Computed values

P21/c ZrO2 with 3.12% of the cations replaced by Mg, charge-balanced by O vacancies at 1.56% site concentration, on a (111) polar-phase template at +1% epitaxial strain, in its own energetically favored orientation, one Zr31MgO63 quasirandom configuration
functional: HSE06 on r2SCAN+rVV10 geometries
remark: not checked against measurements; the monoclinic phase is strongly distorted
energy relative to the polar Pca21 film: 25.6 meV per formula unit

InGaZnO4 in P2/m, interstitial H next to interstitial O, with its cations ordered, net spin 1 μB at charge +2 and 0 μB at charge +1, in a metastable form at charge +1
functional: DD-r2SCAN + one-dimensional multiphonon theory with HSE06 coupling
remark: the pair isn't bound at some charges; one vibration describes it poorly; from an extrapolated curve; such values missed their lab check badly, and real capture can be far faster
direct multiphonon capture cross-section at 300 K (hole capture at charge +1): 3e-19 cm²